First-principles data

Calculations on the reaction MoO2Br2* → MoOBr2* + O* on Mo(110) precovered with 10.7 CO per nm² (1.12 nm² cell) with r²SCAN+rVV10//rev-vdW-DF2 (remark: the same calculation in rev-vdW-DF2 missed its lab check on clean surfaces' barriers; the saddle has no imaginary mode on a rigid slab; any barrier to entering the layer is left out; further bonds break past the saddle) yield a transition-state energy relative to the gas-phase reactant of -1.55 eV.

Calculations on SiH2Cl2 on the AlN(0001) surface with 3/4 ML OH and 1/4 ML H2O on the top Al atoms (coverage 1.00 per nm², reacted: split into SiH2Cl (on O) and Cl (unbound), 1 Si-Cl bond opened) with ωB97M-V//r²SCAN+rVV10 (remark: not checked against measurements; the slab has an unscreened polarization field; the surface is metastable, as it has a lower form; other products may be lower) yield a reactive adsorption energy from the gas (negative if exothermic) of -1.22 eV.

With rev-vdW-DF2, we obtain for the reaction HfHCpCl2* → HfCpCl2* + H* on Hf/N-terminated HfN(100) a Hf-H bond length in the transition state (breaking bond) of 3.35 Å, an imaginary frequency of the transition state (magnitude, rigid slab) of 222 cm⁻¹, a transition-state net Bader charge of the adsorbate of -0.96 e and a zero-point energy correction to the forward activation energy of -0.09 eV.

Calculations on the band of the symmetric W-F stretch of F bonded to W (one mode per cell) at the reacting site after the step O-WF5* + H2O → O-WF4(OH)* + HF (earlier: WF6 binds at O-H and loses F as HF) on amorphous InGaZnO4 surface with 6.9 OH groups per nm² (1.2 nm² surface cell) with DFT (PBEsol) (remark: one small patch, and a learned potential made the glass; the product may have lower forms) yield an average length of the stretching bonds of 1.901 Å.